{"compound": "CrCS", "space_group": "Pmn2_1, no. 31", "method": "MACE-MPA-0 (machine-learned potential)", "remark": "doubtful: it relaxed to a cell whose proportions differ from the given one's by over 8%; without LO-TO splitting", "highest phonon wavenumber at q = 0 (without LO–TO splitting) [cm⁻¹]": 614}
{"compound": "face-centered cubic palladium", "system": "Au at a substitutional site, 1/27 substitution", "method": "DFT-PBEsol", "unit-cell parameter a [Å]": 3.882, "average distance from the dopant site to its 12 nearest neighbors [Å]": 2.757, "atomic volume change ΔΩ/Ω0 [%]": 0.624}
{"compound": "diamond-cubic Ge", "space_group": "Fd-3m", "system": "(001) surface, 4.3 Å film, hydrogen-capped", "method": "DFT-PBEsol", "electron affinity [eV]": 3.26}
{"compound": "In8TeSSe6", "space_group": "Cm", "system": "neutral Se vacancy (site 2 of 6), 32-atom cell, from the pure elements", "method": "r2SCAN+D3(BJ)+SOC", "remark": "doubtful: it includes the strain energy of another functional's geometry", "E_form [eV]": 2.82}